Calculated properties

| formula | space group | theory | remark | formation energy [eV/atom] |
|---|---|---|---|---|
| Ag4Ca5Pd | P4/mmm | LDA | - | -0.39 |
| CCr3N5Ti3 | P3m1 | HSE | doubtful: it includes the strain energy of another functional's geometry | -1.15 |
| AlTa2W5 | Pm | HSE | - | -0.02 |
| CSZr2 MAX phase | - | r²SCAN | - | -1.59 |
| Ag2In5 | C2/m | GGA-PBEsol | - | 0.02 |
| MoCo2Pt | I4/mmm | r²SCAN | doubtful: it includes the strain energy of another functional's geometry | 0.03 |
| Cl6KV | F-43m | rSCAN | doubtful: it includes the strain energy of another functional's geometry | -1.45 |
| C2SnTa4Te | P-6m2 | LDA | doubtful: it includes the strain energy of another functional's geometry | -0.38 |